Computed values

- orthorhombic CaRhBi (#62): r²SCAN+rVV10, with independent particles film k at 193 nm 1.72, film refractive index at 193 nm 1.81
- monoclinic HgIn₄P₄S (#8): r²SCAN+rVV10 computed band gap E_g 0.90 eV
- stillwellite-type LaGeBO₅ (#144): HSE a-axis lattice thermal conductivity at room temperature (BTE, HSE06) 2.52 W/(m K), phononic thermal conductivity κ_ph parallel to the crystallographic b axis at room temperature from the BTE at the HSE06 level 2.52 W/(m K), lattice thermal conductivity along the c axis at room temperature (BTE, HSE06) 4.86 W/(m K), thermal-conductivity-weighted median phonon mean free path at room temperature from HSE06 BTE calculations 24.4 nm, average isotopically pure lattice thermal conductivity at room temperature (BTE, HSE06) 3.35 W/(m K), HSE06-BTE ratio of four-phonon to total scattering for heat-conducting modes at room temperature 8.5 %
- Sc2GaP (Cmcm), (131) surface: r²SCAN surface formation energy 1.25 J m-2